DFT results

RPBE run on h-BN (P6₃/mmc), pair made of a missing boron atom and carbon on the boron site, at the measured lattice, charge -2, C1 symmetry finished: length of the shortest C–N bond at the defect center = 1.286 Å
r2SCAN+rVV10//rev-vdW-DF2 run on reaction Rh(acac)(CO)2* + O* → Rh(CH3C(O)CHC(CH2)O)(CO)2* + OH* on Rh(211) precovered with 7.9 O per nm², 1.78 nm² cell, acac: acetylacetonate (remark: the same calculation in rev-vdW-DF2 missed its lab check on clean surfaces' barriers; the barrier may be too high, as the path starts above the reactants' lowest state; the layer rearranges into a higher form than its reference, and a lower one may exist; the slab's lower magnetic state isn't used; it binds differently on the clean surface; the clean surface's cell may differ in width) finished: difference in gas-referenced transition-state energy between the covered and clean surfaces (covered − clean) = 3.29 eV
LAK on r2SCAN geometries run on amorphous Ga-Zn oxide (Ga:Zn = 5:1), O atom (bonded to 2 Ga and 1 Zn; 2.87 Å from the defect) at an O vacancy with one H 2.1 Å away (charge -1; as H on metal; the missing O was bonded to 3 Ga; the metals nearest to the vacant site are Ga at 1.5 Å, Ga at 1.6 Å, Ga at 2.1 Å, Ga at 3.2 Å and Zn at 3.3 Å) (remark: such values missed their lab check; a learned potential made the glass; metals trap two of the electrons) finished: ¹⁷O C_Q = 5.02 MHz
DFT-r2SCAN run on amorphous indium zinc oxide with an atomic In:Zn ratio of 1:2, O atom (bonded to 3 In and 1 Zn at 1.89 to 2.36 Å), defect-free, quenched sample 5 (remark: such values missed their lab check; a learned potential made the glass) finished: ¹⁷O C_Q = 1.29 MHz, electric field gradient asymmetry parameter = 0.63
DFT-r2SCAN run on amorphous indium gallium oxide with an atomic In:Ga ratio of 2:1, O atom (bonded to 3 Ga at 1.89 to 2.01 Å), defect-free, quenched sample 8 (remark: such values missed their lab check; a learned potential made the glass) finished: ¹⁷O C_Q = 5.39 MHz, electric field gradient asymmetry parameter = 0.42
DFT-HSE06 run on zircon-type ZrSiO₄, tungsten on the zirconium site (remark: spin-orbit coupling matters here, and is left out; less sure for a partly filled d or f shell; the carriers may be the host's own; a charge may not be stable; the host's gap may be too narrow) finished: ε(0/−) − Ev = 5.31 eV, Ec − ε(0/−) = 1.14 eV
r2SCAN on r2SCAN+rVV10 geometries run on amorphous-phase Zr₂Al₂O₇, reaction Zr-O + H2 → Zr-H + H-O of one molecule with one Zr-O bond, at one 2.21 Å bond picked as typical, with the attacked Zr bonded to 7 O, and the leaving O to 2 Al and 1 Zr at angles of 97° and 139° to the bond (remark: barely checked against measurements; a learned potential made the glass; probably about 0.2 eV too low, to judge by coupled cluster on molecules; the search is unsure in glasses with a metal; the attacked bond doesn't fully break; a higher saddle may lie on the way) finished: transition-state energy relative to the gas-phase molecule and pristine glass = 2.52 eV
rev-vdW-DF2 with HSE06 band edges run on Al4Sb3As (P-43m), interstitial P, an ordered alloy, with the pure elements as reservoirs (remark: a lower state may be missing; not checked against measurements) finished: defect formation energy E^f for a mid-gap Fermi level = 2.04 eV, lowest-formation-energy charge state at midgap = -1 e
DD-r2SCAN run on monoclinic HfO₂ (P2₁/c), pair made of yttrium on the hafnium site and scandium on the hafnium site, in its lowest form at each charge (remark: not checked against measurements) finished: relaxation volume of the defect with charge 0 = 8.7 Å³, strain derivative of the formation energy in charge state 0 under tensile biaxial strain in the (001) plane = -140 meV/%, slope of defect formation energy vs. axial tensile strain, uniaxial stress in the [100] direction, q = 0 = -85 meV/%
HSE06-D3(BJ)//r2SCAN+rVV10 run on clean GaN (101̄0) facet, neutral As atom on N's site, 1.32 nm² cell (remark: r2SCAN+rVV10 missed its lab check) finished: segregation energy from the sixth atomic layer to the top atomic layer, negative if favourable = -2.96 eV, 6th-to-2nd-layer segregation energy, negative when segregation is favoured = -0.78 eV, segregation energy from the sixth atomic layer to the third atomic layer, negative if favourable = -0.38 eV, fourth-layer segregation energy, referenced to the sixth layer, negative if favourable = -0.08 eV
harmonic transition-state theory on r2SCAN+rVV10//rev-vdW-DF2 run on the reaction Al(C2H5)(acac)* → Al(C2H5)* + acac* on Al/Cu-terminated η2-CuAl(001) (axes b < c < a), acac: acetylacetonate (remark: the same calculation in rev-vdW-DF2 missed its lab check on barriers) finished: log10 of the forward rate constant in s⁻¹ at 200 °C = -5.7, log10 of the forward rate constant in s⁻¹ at 300 °C = -2.0, log10 of the forward rate constant in s⁻¹ at 400 °C = 0.6, log10 of the reverse rate constant in s⁻¹ at 300 °C, per site at unit coverages = 8.0
r2SCAN+rVV10 run on polar orthorhombic (Pca21) ZrO₂ with Sn on 6.25% of the cation sites, (001) film at -2% biaxial strain, one quasi-random Zr30Sn2O64 cell finished: mean qB(Sn) = 2.62 e, mean qB(Zr) = 2.69 e, mean qB(O) = -1.34 e
DD-PBE0 on HSE06 geometries run on Si2N2O (Cmc21), N on O's site next to N on O's site, charge -1, spin 1/2, about Cs symmetry, nucleus: Si with 1 O at 1.62 Å and 3 N at 1.72 to 1.73 Å, 3.14 Å from the atom with the most spin, mean of 2 alike (remark: this charge is never the stable one; the isotropic part lacks core polarization) finished: isotropic part of the ²⁹Si hyperfine tensor = 0.98 MHz, b(²⁹Si) (A∥ = a + 2b) = -0.43 MHz
r2SCAN+rVV10 on rev-vdW-DF2 geometries run on uncovered (101̄0) surface of hexagonal wurtzite-type ZnO, ordered monolayer of the carboxylic acid C13H26O2 (R-COOH → RCOO* + H*, R = dodecyl, H* on a surface anion), 3.98 molecules per nm², 2 per cell (remark: this kind of calculation missed its lab check; such changes were mostly too negative) finished: coating-induced vacuum level shift without band bending = -0.58 eV
DFT-r2SCAN run on In-Ga-Zn oxide (amorphous, 3:1:1 metal atomic ratio), O atom (bonded to 1 In and 2 Ga; to 2 In and 2 Ga without the defect; 3.00 Å from the defect) at interstitial H (charge -1; as H on metal; nearest metals Zn at 1.6 Å, Ga at 1.8 Å, In at 3.1 Å, In at 3.3 Å and In at 3.3 Å) (remark: such values missed their lab check; a learned potential made the glass; usually not the lowest form at this charge) finished: ¹⁷O C_Q = 5.55 MHz, electric field gradient asymmetry parameter = 0.26
LAK on r2SCAN geometries run on amorphous indium zinc oxide with an atomic In:Zn ratio of 2:1, In atom (bonded to 5 O; 3.95 Å from the defect) at interstitial H (charge -1; as H on metal; nearest metals In at 1.7 Å, Zn at 1.8 Å, In at 2.1 Å, In at 3.3 Å and In at 3.4 Å) (remark: such values missed their lab check, which had only other elements; a learned potential made the glass; usually not the lowest form at this charge) finished: quadrupole coupling constant C_Q of ¹¹⁵In = -245 MHz